## Mo2CSi(100) slab [Pmn21], 8.9 Å thick film
GGA-PBEsol results
surface energy: 2.9 J/m²

## NiFe [P-6m2], (11-20) surface, 3.7 Å film
PET-OMat-S (machine-learned potential) results
surface energy: 2.4 J/m²

## TiHfSi4(010) slab [Amm2], 5.4 Å thick film
LDA results
remark: doubtful: it includes the strain energy of another functional's geometry
surface energy: 2.5 J/m²

## CoB(001) slab [Pnma], 5.8 Å thick film
r²SCAN results
remark: doubtful: it includes the strain energy of another functional's geometry
surface energy: 3.3 J/m²